Formula, Symmetry, Theory, Result
ordered Cd0.5Zn0.5S, P3m1, DFT (PBE), minimum optical phonon frequency ω_min at the Γ point (imaginary modes negative) 53.13 1/cm; average electronic part of the relative permittivity 6.034
HfSi, Cmmm, DFT (LDA), minimum optical phonon frequency ω_min at the Γ point (imaginary modes negative) 96.79 1/cm